Relaxed structures from a DFT study of these cases:
- bulk polar (Pca21) Hf0.5Zr0.5O2; ordered alloy, stress-free
- bulk bcc W; stress-free
- a shorted capacitor of polar (Pca21) Hf0.5Zr0.5O2 (001) between W(110) electrodes; 8 cation planes thick, ordered alloy, bcc W strained to fit the film, abrupt single-domain model

They can include metastable forms, forms that only their symmetry keeps from distorting, and reference structures, such as a clean host or a free molecule. Many lattices were held, and may come from another functional. Learned potentials proposed many of the starting structures, and made any amorphous part.

A periodic stack of film and electrode (1 H, 24 Hf, 96 O, 55 W and 24 Zr atoms), relaxed in r2SCAN+rVV10 with its third lattice vector free:
200
Lattice="5.2453 0 0 0.0046 15.1053 0 -0.3581 3.5743 31.7364" pbc="T T T"
Hf 5.101 10.039 0.042
O 3.378 0.955 0.642
O 0.766 6.616 0.596
O 3.391 11.018 0.63
O 0.762 1.555 0.762
O 3.455 6 0.78
O 0.83 11.616 0.813
O 1.402 8.988 1.081
O 4.012 13.624 1.118
O 1.372 14.101 1.139
O 3.999 3.544 1.169
O 1.356 4.047 1.166
O 4.034 8.636 1.181
Hf 0.149 7.606 2.414
Zr 2.735 10.033 2.426
Hf 0.154 12.733 2.449
Zr 2.762 15.085 2.416
Hf 0.162 2.636 2.455
Zr 2.783 4.934 2.484
O 1.908 6.663 3.142
O 4.533 0.955 3.173
O 1.914 1.654 3.196
O 4.539 5.98 3.231
O 4.506 11.038 3.163
O 1.885 11.699 3.22
O 3.855 3.601 3.735
O 1.205 4.002 3.73
O 3.8 8.666 3.693
O 1.154 9.008 3.653
O 3.824 13.702 3.681
O 1.194 14.074 3.701
Hf 5.052 10.018 4.929
Hf 5.066 15.073 4.949
Zr 2.442 2.624 5.02
Hf 5.067 4.956 5.012
Zr 2.448 7.636 4.961
Zr 2.462 12.69 4.98
O 3.311 0.915 5.681
O 0.668 1.646 5.698
O 3.305 5.95 5.693
O 0.677 6.665 5.701
O 3.316 10.979 5.679
O 0.682 11.694 5.716
O 4.037 8.645 6.247
O 1.376 9.037 6.222
O 4.055 13.688 6.224
O 1.408 14.09 6.237
O 4.017 3.601 6.274
O 1.373 4.007 6.267
Hf 0.172 2.634 7.536
Hf 0.151 7.623 7.514
Zr 2.748 9.957 7.488
Hf 0.238 12.84 7.477
Zr 2.836 15.064 7.538
Zr 2.785 4.965 7.553
H 0.134 10.392 7.85
O 4.658 10.972 8.15
O 1.976 11.723 8.147
O 1.96 1.684 8.158
O 4.56 5.949 8.225
O 1.94 6.729 8.18
O 4.601 15.998 8.205
O 3.875 3.582 8.793
O 1.224 4.012 8.793
O 3.847 8.665 8.799
O 1.157 9.08 8.766
O 3.924 13.604 8.762
O 1.285 14.099 8.782
Zr 2.453 2.601 10.066
Hf 5.068 4.938 10.08
Zr 2.445 7.621 10.081
Zr 2.458 12.652 10.068
Hf 5.079 15.001 10.069
Hf 5.064 9.914 10.196
O 0.663 1.633 10.682
O 3.275 5.886 10.677
O 0.654 6.683 10.707
O 3.3 10.901 10.664
O 0.668 11.687 10.673
O 3.294 15.943 10.66
O 4.003 3.551 11.315
O 1.364 3.984 11.312
O 4.011 13.607 11.298
O 1.361 14.037 11.303
O 3.992 8.546 11.367
O 1.362 9.013 11.358
Hf 0.171 2.591 12.561
Zr 2.794 4.932 12.609
Hf 0.19 7.609 12.636
Hf 0.176 12.649 12.571
Zr 2.803 14.987 12.583
Zr 2.81 9.967 12.656
O 1.954 1.645 13.141
O 4.64 10.859 13.13
O 1.987 11.748 13.117
O 4.624 5.839 13.158
O 1.991 6.708 13.168
O 4.599 15.94 13.16
O 3.897 3.505 13.845
O 1.249 3.96 13.827
O 3.891 13.577 13.82
O 1.243 14.045 13.831
O 3.924 8.54 13.892
O 1.274 9.017 13.92
Zr 2.433 2.512 15.076
Hf 5.066 4.865 15.074
Hf 5.069 9.939 15.145
Zr 2.416 12.679 15.095
Hf 5.048 14.978 15.077
Zr 2.454 7.621 15.156
O 3.241 10.875 15.499
O 3.289 5.828 15.559
O 0.64 6.66 15.604
O 0.636 11.717 15.566
O 3.23 15.855 15.58
O 0.618 16.704 15.687
O 1.333 3.843 16.347
O 3.934 3.557 16.41
O 3.936 8.646 16.423
O 3.975 13.564 16.371
O 1.263 14.091 16.397
O 1.294 8.934 16.552
Hf 0.107 2.615 17.594
Zr 2.694 4.895 17.579
Hf 0.015 7.482 17.551
Zr 2.758 10.117 17.562
Hf 0.174 12.674 17.57
Zr 2.825 14.799 17.662
O 2.129 12.045 17.838
O 4.743 10.79 17.883
O 0.754 5.645 17.971
O 3.336 6.777 17.997
O 4.127 16.244 18.061
O 1.485 16.339 18.442
W 0.727 5.326 19.981
W 3.201 6.788 20.031
W 4.902 10.778 19.97
W 2.131 12.26 19.96
W 1.337 2.618 20.132
W 4.454 13.592 20.148
W 1.542 14.963 20.143
W 4.07 16.337 20.122
W 3.657 3.969 20.154
W 0.263 8.125 20.287
W 2.588 9.471 20.278
W -0.214 3.304 22.298
W 2.161 4.682 22.283
W 4.543 6.031 22.306
W 1.673 7.372 22.331
W 4.048 8.798 22.344
W 1.184 10.213 22.33
W 3.569 11.548 22.297
W 0.704 12.884 22.279
W 3.074 14.273 22.299
W 0.234 15.664 22.314
W 2.625 17.018 22.326
W 3.577 3.977 24.507
W 0.715 5.342 24.507
W 3.109 6.726 24.499
W 0.243 8.115 24.508
W 2.605 9.484 24.526
W -0.253 10.856 24.522
W 2.152 12.232 24.51
W 4.538 13.6 24.508
W 1.666 14.964 24.522
W 4.054 16.343 24.533
W 1.203 17.718 24.514
W 2.131 4.656 26.703
W 4.54 6.043 26.684
W 1.662 7.408 26.694
W 4.034 8.8 26.739
W 1.183 10.179 26.742
W 0.704 12.887 26.72
W 3.093 14.268 26.724
W 2.62 17.034 26.745
W -0.256 3.3 26.763
W 3.567 11.513 26.755
W 0.246 15.687 26.751
W 3.531 4.066 28.843
W 3.049 6.629 28.786
W 0.29 8.141 28.787
W 1.764 14.929 28.79
W 4.599 13.621 28.855
W 0.627 5.353 28.969
W 2.631 9.393 28.98
W 4.91 10.715 28.994
W 2.102 12.096 28.952
W 4.055 16.245 29.011
W 1.178 17.816 28.955
O 1.012 13.561 30.215
O 3.848 12.292 30.317
O 3 17.787 30.325
O 0.3 6.926 30.487
O 2.914 7.827 30.505
O 0.213 16.955 30.573
Zr 2.033 6.193 31.643
Hf 4.667 8.5 31.637
Zr 2.068 16.25 31.627
Zr 2.173 11.12 31.704
Hf 4.707 18.64 31.672
